{"formula": "AgCu₂", "sg": "P6₃/mmc", "xc": "vdW-DF3-opt2", "mean atomic volume [Å3/atom]": 13.6}
{"formula": "SnGe₂", "sg": "P3̄m1", "xc": "DFT-HSE06", "mean atomic volume [Å3/atom]": 26.9}
{"formula": "In₄GaPAs₄", "sg": "Imm2", "xc": "AM05", "mean atomic volume [Å3/atom]": 26.6}
{"formula": "Mg₃Cu₃S₄Te₂", "sg": "P3m1", "case": "external pressure of 1 GPa", "xc": "PET-OMat-S (machine-learned potential)", "mean atomic volume [Å3/atom]": 22.4}